First-principles data

rev-vdW-DF2 run on Pt9Pd2Sb in P4/mmm, neutral Pd-on-Pt antisite (site 4 of 4), 24-atom cell, from the pure elements (remark: doubtful: it includes the strain energy of another functional's geometry) finished: formation energy = -0.26 eV
DFT-r2SCAN run on CaZn4Ge3 in P4/mmm finished: a-axis lattice constant = 4.311 angstrom, length of lattice vector c = 8.013 angstrom
optB88-vdW run on Pd4SiP in I41/amd, (110) surface, 8.0 Å film (remark: doubtful) finished: D(E) averaged from about 0.2 eV below to about 0.2 eV above EF = 0.431 states/eV per atom
r2SCAN+D3(BJ) run on monoclinic TaWS3Se in Cm finished: E_form = -1.03 eV/atom
DFT-r2SCAN run on rhombohedral ordered CdSe0.75Te0.25(11-20) surface in R3m, 10.9 Å slab finished: surface energy per unit area = 0.31 J m⁻²
DFT-r2SCAN run on monoclinic PbSnO3(110) surface in C2/m, 12.7 Å slab finished: E_vac − E_CBM = 3.20 eV
r2SCAN+SOC run on orthorhombic Ba2Bi2O7 in Imma, Ge at the Bi position (Ge_Bi) (site 1 of 2), substituted fraction x = 1/8 (remark: doubtful: it includes the strain energy of another functional's geometry) finished: ΔE_sub = -0.52 eV
HISS run on tetragonal Ba2ScTaO6 in P4/mmm finished: average volume per atom = 13.8 Å^3/atom
r2SCAN+SOC run on triclinic BaIr8P4 in P-1, S at the P position (S_P), substituted fraction x = 1/8 (remark: doubtful: it includes the strain energy of another functional's geometry) finished: ΔE_sub = 1.31 eV
DFT-HSE06 run on MgAg2SnSe4 in I-42m, Cd substituting for Ag, 1 in 10 finished: calculated maximum bandgap in the neighbourhood of the Fermi energy = 0.859 eV, calculated HOMO-LUMO energy gap ΔEHL = 0.000 eV
r2SCAN+SOC run on trigonal TiPdGe in P31m, Ru at the Pd position (Ru_Pd), substituted fraction x = 1/9 (remark: doubtful: the average over energy may be far from the value at the Fermi level itself, and can even change the other way) finished: D(E) averaged from about 0.4 eV below to about 0.4 eV above EF = 0.597 states/eV per atom
DFT-r2SCAN run on α-quartz SiO2 in P3221, Cd at the Si position (Cd_Si), substituted fraction x = 1/18 finished: ΔE_sub = 11.39 eV
DFT-PBEsol run on Nb3Au in P4/mmm, (110) surface, 11.9 Å film finished: D(E) averaged from about 0.2 eV below to about 0.2 eV above EF = 0.967 states/eV per atom
TASK run on orthorhombic CsRbLi4Sb2 in Pmm2, neutral Rb interstitial (Rb_i), supercell of 32 atoms (remark: doubtful: the run may have ended in a false, metastable or unconverged electronic or spin state) finished: total spin magnetic moment of the cell = 0.978 μB, largest local magnetic moment (spin contribution) = 0.022 μB
DFT-r2SCAN run on Hf6VAs2 in P31m, Zr substituting for Hf (12-fold site), 1 in 18 finished: ΔE_sub = -0.04 eV
HISS run on spinel Mg2GeO4 finished: calculated maximum bandgap in the neighbourhood of the Fermi energy = 6.380 eV, calculated HOMO-LUMO energy gap ΔEHL = 6.380 eV; vs experiment: Mg2GeO4 (spinel, Fd-3m): optical gap = 5.1 eV (film, spectroscopic ellipsometry)
DFT-r2SCAN run on monoclinic Na2ThAg2Se4(001) surface in C2/m, 20.8 Å slab finished: valence band maximum below the vacuum level = 4.06 eV
r2SCAN+D3(BJ) run on monoclinic MgZn4Se4Te(010) surface in Cm, 8.2 Å slab finished: calculated Eg = 2.58 eV
DFT (LDA) run on CaScS2 in R-3m, neutral Sc vacancy, 28-atom cell, from the pure elements (remark: doubtful: it includes the strain energy of another functional's geometry) finished: formation energy = 2.38 eV
HSEsol run on tetragonal Rh4Ni in I4/m finished: D(E) averaged from about 0.2 eV below to about 0.2 eV above EF = 1.043 states/eV per atom
DFT-PBEsol run on orthorhombic BaSr2O3(100) surface in Immm, 5.5 Å slab finished: E_vac − E_CBM = 1.69 eV
PET-MAD-S 1.6 (machine-learned potential) run on orthorhombic Ga2Al3PAs4(010) surface in Imm2, 8.0 Å slab finished: surface energy per unit area = 0.81 J m⁻²
r2SCAN+SOC run on orthorhombic Hg3STe2(100) surface in Cmc21, 20.0 Å slab (remark: doubtful: it includes the strain energy of another functional's geometry) finished: surface energy per unit area = 0.13 J m⁻²
HISS run on tetragonal Rh2PdSi2(101) surface in P4/mbm, 10.3 Å slab (remark: doubtful: it includes the strain energy of another functional's geometry) finished: surface energy per unit area = 2.03 J m⁻²